CaCuAs [P63/mmc], H_i defect, at the chemical potential limit most favorable to the defect by r2SCAN with HSE06 band edges => formation energy with Fermi level in mid gap 0.64 eV
Sr2Zn2O2SeS [P3m1], Se vacancy, in the growth that favours it most by r2SCAN with HSE06 band edges => formation energy with Fermi level in mid gap 1.71 eV
IrV3O9 [C2/c], C_O defect, 8f (0.1, 0.39, 0.91), growth conditions giving the lowest defect formation energy by r2SCAN with HSE06 band edges (remark: further charges may be stable) => formation energy with Fermi level in mid gap 5.52 eV
iridium diphosphide (IrP2) [P21/c], Si_P defect, crystallographic site 4e at (0.34, 0.62, 0.13), synthesis conditions most favoring the defect by r2SCAN with HSE06 band edges => formation energy with Fermi level in mid gap 0.58 eV